First-principles data

| formula | space group | method | result |
|---|---|---|---|
| Zr3Cr2Mn7 | R-3m | r2SCAN | EFG V$_{zz}$ (Cr) -3.68 ×10²¹ V/m²; asymmetry parameter of the electric field gradient at Cr 0.00; Cr NQCC (absolute value) 13.4 MHz; highest ν$_{NQR}$(Cr) 6.68 MHz |
| Mn$_{6}$SrGe$_{6}$ | Cmmm | r2SCAN | EFG V$_{zz}$ (Sr) -1.48 ×10²¹ V/m²; asymmetry parameter of the electric field gradient at Sr 0.29; Sr NQCC (absolute value) 10.9 MHz; highest ν$_{NQR}$(Sr) 1.80 MHz |